Simulation summary

crystal, system, method, remark, "log10 rate constant (cm3 molecule-1 s-1, 100 °C, high-P limit)", "log10 rate constant (cm3 molecule-1 s-1, 200 °C, high-P limit)", "log10 rate constant (cm3 molecule-1 s-1, 300 °C, high-P limit)", "log10 rate constant (cm3 molecule-1 s-1, 400 °C, high-P limit)"
gas-phase reaction HfCp2Cl2 + SiH(OSiH3)3 → HfHCp2Cl + SiCl(OSiH3)3, second reactant: a molecular model of a hydride; surface modeled: silica, transition-state theory with Eckart tunneling on PW6B95-D3(BJ)//ωB97X-D3(BJ), "not checked against measurements; part of the path wasn't followed, so the barrier may be higher", -27.9, -25.5, -23.9, -22.8
abstraction WF6(g) + CH3(g) → WF5(g) + CH3F(g), -, transition-state theory with Eckart tunneling on ωB97M-V//ωB97X-D3(BJ), not checked against measurements; strong spin-orbit coupling is left out, -21.1, -19.1, -17.7, -16.7
oxidative addition reaction Mo(CO)5 + CH4 → MoH(CH3)(CO)5 in the gas phase, -, transition-state theory with Eckart tunneling on r²SCAN-D4//ωB97X-D3(BJ), the same calculation in ωB97M-V missed its lab check on rates; may be far slower at low pressure, -27.6, -24.3, -22.1, -20.6
reaction TaCl5(g) + Si2Cl6(g) → Ta(SiCl3)Cl4(g) + SiCl4(g), -, transition-state theory with Eckart tunneling on ωB97M-V//ωB97X-D3(BJ), not checked against measurements; a far lower saddle may exist, -40.2, -35.0, -31.6, -29.2
oxidative addition reaction Pt(CH3)2 + CH3OH → PtH(CH3O)(CH3)2 in the gas phase, -, transition-state theory with Eckart tunneling on ωB97M-V//ωB97X-D3(BJ), this method missed its lab check on rates; may be far slower at low pressure, -24.4, -22.2, -20.8, -19.7
the gas-phase oxidative addition Rh(acac)(CO) + CH4 → RhH(acac)(CH3)(CO), acac: acetylacetonate, transition-state theory with Eckart tunneling on PW6B95-D3(BJ)//ωB97X-D3(BJ), "the same calculation in ωB97M-V missed its lab check on rates; overstated, as the saddle lies below the reactants; may be far slower at low pressure", -12.1, -12.3, -12.4, -12.4
gas-phase reaction MoO2Br2 + Si(NH2)4 → MoO(OSi(NH2)3)(NH2)Br2, second reactant: a molecular model of an amino group; surface modeled: silicon nitride, transition-state theory with Eckart tunneling on PBE0-D3(BJ)//ωB97X-D3(BJ) (ωB97X-V for some structures), "not checked against measurements; another of the model's groups binds in the highest saddle, which may lie too low; overstated, as the saddle lies below the reactants", -14.8, -15.1, -15.3, -15.4
Nb(CH3O)4(HCHO) + H2 abstraction channel of the gas-phase H + Nb(CH3O)5 reaction, -, transition-state theory with Eckart tunneling on PW6B95-D3(BJ)//ωB97X-D3(BJ), not checked against measurements, -12.7, -12.4, -12.1, -11.9